Zr₃HfSe₂Te₆ in P2/m, #10, (010) biaxial strain, ε = +2.4% by HSE -> density of states within about 0.4 eV of the Fermi energy 0.117 states/eV per atom
Ag₃AlB₈ in P6/mmm, #191, same cell size and shape as Mg₃AlB₈ by GGA-PBEsol -> density of states within about 0.4 eV of the Fermi energy 0.235 states/eV per atom
YBa₂Ag₃O₆ in P4/mmm, #123, P = 16 GPa by r²SCAN -> density of states within about 0.4 eV of the Fermi energy 0.095 states/eV per atom
Sn₄Ta₄TeSe₃ in I4mm, #107, +2% biaxial strain in (001), no Poisson relaxation by r²SCAN+D3(BJ) -> density of states within about 0.4 eV of the Fermi energy 0.381 states/eV per atom, avg. in-plane stress (+ = tension) 3.408 GPa
Zr₄SSe₆Te in P3m1, #156 by rVV10 -> density of states within about 0.4 eV of the Fermi energy 0.235 states/eV per atom, G_Hill 21.50 GPa, Hill Young's modulus EH 53.49 GPa, single-crystal elastic constant C11 100.5 GPa, single-crystal elastic constant C12 23.07 GPa, single-crystal elastic constant C13 12.40 GPa
In₂B₄PSb₅ in Cm, #8 by r²SCAN -> density of states within about 0.4 eV of the Fermi energy 0.138 states/eV per atom
Ba₄ZnAg₂Al in Pmm2, #25, ordered, space group Pmm2, 50% unlike pairs by r²SCAN -> density of states within about 0.4 eV of the Fermi energy 0.902 states/eV per atom
HfTa₂TiO₈ in P2/m, #10 by r²SCAN -> density of states within about 0.4 eV of the Fermi energy 0.289 states/eV per atom, near-EF spin polarization 69.88 %, largest on-site spin moment 0.928 μB